{"compound": "Mn2CoZn", "space_group": "Pm-3m", "method": "r2SCAN meta-GGA", "average volume per atom [Å³/atom]": 13.0}
{"compound": "LiFeTe2", "space_group": "P-3m1", "method": "r2SCAN meta-GGA", "maximum atomic magnetic moment μ_max [Bohr magnetons]": 3.54, "saturation magnetization [T]": 0.00, "magnitude of the spin polarisation P at the Fermi energy [%]": 0.00, "ferromagnetic stabilization energy relative to the lowest competing magnetic order [meV per magnetic atom]": -116}
{"compound": "Cu₃NiO₆", "space_group": "#15", "method": "r2SCAN+U", "E_form [eV per atom]": -0.74}
{"compound": "GaRuO4", "space_group": "I41md", "method": "r2SCAN meta-GGA", "magnetic moment per atom [Bohr magnetons per atom]": 0.00}